MgCd4Se5, (010) film, about 9 Å thick ({110} on the underlying cubic axes) / PBEsol / ionization potential (IP) 5.84 eV
Ti<sub>4</sub>N [Pm-3m] / PBEsol / formation energy from the elements -0.83 eV per atom
Hg<sub>2</sub>CdS<sub>3</sub> [Imm2] / MACE-MPA-0 (machine-learned potential) / formation energy from the elements -0.30 eV per atom
Ir<sub>5</sub>Ta [Cmmm] / r2SCAN+rVV10 / average DOS within approximately ±0.2 eV of the Fermi level 0.555 states/eV per atom
InScS<sub>3</sub>, neutral V<sub>S</sub> (next to 2 In and 1 Sc) in a sheet, 20-atom cell / r²SCAN / computed maximum bandgap in the neighbourhood of the Fermi energy 1.602 eV / computed highest occupied to lowest unoccupied eigenvalue gap 1.602 eV
TaHfC<sub>2</sub> [P4/nmm], (100) facet, 8.0 Å film / r²SCAN (remark: doubtful: it includes the strain energy of another functional's geometry) / surface energy σ 3.59 J/m2
niobium mononitride [I4<sub>1</sub>md], (110) facet, 5.1 Å film / r²SCAN / computed direct band gap 0.394 eV
ZrTiV2N4 [R-3m], B substituting for N (next to 3 Ti and 3 Zr), 12.5% B / OFR2 / average DOS within approximately ±0.4 eV of the Fermi level 0.609 states/eV per atom
Zn<sub>4</sub>Cu<sub>2</sub>AuNi [R-3m], neutral V<sub>Au</sub>, 32-atom cell / SG4 / average DOS within approximately ±0.4 eV of the Fermi level 0.311 states/eV per atom
NiRh<sub>8</sub> [I4/mmm], (110) facet, 5.6 Å film / r2SCAN+rVV10 / computed band gap E<sub>g</sub> 0.00 eV
PtSnS<sub>2</sub>Se<sub>2</sub> [Cm], free-standing 2D crystal, 1 layer / HSE06+D3 / computed band gap E<sub>g</sub> 1.69 eV
chalcopyrite cadmium germanium arsenide, Ni<sub>Cd</sub>, 1 in 8 / PBEsol (remark: doubtful: the moment doesn't fit the electron count, so bands are partly filled on this k-mesh) / total spin magnetic moment of the cell 1.111 μB / largest on-site spin moment 0.441 μB
MgSnSi2O6 [R3], sheet, 3 layers / PBEsol+D3(BJ) (remark: doubtful) / electron affinity χ 0.88 eV
Ni<sub>3</sub>Ti<sub>3</sub>GeSi<sub>2</sub> [P-62m], (10-10) facet, 15.8 Å film / LDA / average DOS within approximately ±0.2 eV of the Fermi level 0.746 states/eV per atom
AlCo<sub>2</sub>Ti<sub>2</sub> [P4/mbm] / PBEsol / formation energy from the elements -0.45 eV per atom
ordered Zr<sub>0.5</sub>Ti<sub>0.5</sub>Si<sub>2</sub> [Pmma], (100) facet, 3.6 Å film / r²SCAN / work function Φ 4.30 eV